DFT results

We ran GGA-PBEsol on LaAg2Zn2 (I4/mmm) and found that its formation energy is -0.23 eV per atom.
When triclinic Cd2SnSeS3 (P1) is calculated with PET-OMAD-S (machine-learned potential), the formation energy is -0.49 eV per atom.